{"formula": "Rh2In9", "sg": "No. 14", "xc": "r2SCAN", "mean density of states in a window of roughly ±0.4 eV centred on EF [states/eV per atom]": 0.313}
{"formula": "BaSn2Ge2", "sg": "No. 139", "xc": "r2SCAN+SOC", "mean density of states in a window of roughly ±0.4 eV centred on EF [states/eV per atom]": 0.354}